First-principles data

r2SCAN gives a N–Zr defect pair (N_O–Zr_Sc) in C-type Sc2O3 (C1-symmetric defect with net charge 0) a bond length N-Zr (at the defect) of 2.024 Å and a net spin moment of 0 μB.